DFT results

Task: estimate the DFT (PBEsol) result for the Si-terminated fluorite CoSi$_2$(111)/S/Si-terminated fluorite CoSi$_2$(111) junction with 8.2 S atoms/nm² (stack given from the bottom upwards, close-packed rows parallel, two leads in alignment) (remark: the same calculation in r2SCAN missed its lab check; an idealized interface).
Answer: work of separation at the weakest cut 1.10 J/m2

Task: estimate the HSE06 on r2SCAN geometries result for an O atom (bonded to 1 In, 1 Ga and 1 Zn at 1.86 to 2.15 Å) in amorphous InGaZnO$_4$ with a low mass density of 5.24 g cm⁻³ (defect-free, melt-quenched sample 7) (remark: such values missed their lab check; a learned potential made the glass).
Answer: ¹⁷O quadrupolar coupling constant C_Q 3.50 MHz

Task: estimate the DD-PBE0 on r2SCAN geometries result for one Na interstitial in hydrogenated amorphous silicon carbide, a-SiC:H, at 42% H (charge +1, Fermi level at the gap centre, ⟨lowest-energy site⟩ averaged over the simulation cells) (remark: not checked against measurements; the glass is a bond-switching model).
Answer: solution energy relative to a free Na atom -0.92 eV

Task: estimate the PBE0-D3(BJ)//ωB97X-D3(BJ) result for the AsBr + H⁺ + 2e⁻ channel in the electron ionization of gas-phase AsHBr (remark: not checked against measurements).
Answer: thermodynamic energy threshold E$_{thr}$ at 0 K 16.32 eV

Task: estimate the RPBE + defect scattering theory result for Zn on Ru's site in Ru (P63/mmc).
Answer: Tr(Δρ$_0$)/(3c) (c → 0) 6.48 μΩ cm per at.%

Task: estimate the HSE06-D3(BJ)//r2SCAN+rVV10 result for the reaction [C6H14Si]H* + RuO4 → [C6H14Si]ORuO2(OH)* at a full inhibitor layer of butyl(dimethylamino)dimethylsilane (bound by SiMe2(nBu)(NMe2) + H* → SiC6H15* + C2H7N; 0.7 per nm²) on SiOCH, modeled as methylated amorphous SiO$_2$ with 2.8 Si-CH$_3$ and 1.4 OH per nm² (1.45 nm² surface unit cell) (remark: not checked against measurements; one patch of a glass that a learned potential made; the slab may have a lower form).
Answer: ΔE$_{rxn}$ (separated reactants → adsorbed products) -2.04 eV

Q: What does HSE06 hybrid DFT give for Ge_Sn defect in a free-standing SnO monolayer (remark: such sites, shapes and spins missed their lab check)?
A: The net spin magnetic moment (q = +2) is 0.0 Bohr magnetons, the d(Ge–O) to the nearest neighbour at q = +2 is 1.75 Å, the Bader (QTAIM) charge of the Ge atom, q = +2 is 2.46 e, the net spin magnetic moment (q = +1) is 1 Bohr magnetons, the d(Ge–O) to the nearest neighbour at q = +1 is 1.83 Å and the Bader (QTAIM) charge of the Ge atom, q = +1 is 1.80 e.

Task: estimate the PBEsol on r2SCAN geometries result for an excess Al atom in non-crystalline Al$_3$O$_3$N (charge +1, Fermi level at the gap centre, ⟨lowest-energy site⟩ averaged over the simulation cells) (remark: not checked against measurements; a learned potential made the glass).
Answer: solution energy relative to bulk Al 0.07 eV and solution energy relative to a free Al atom -3.74 eV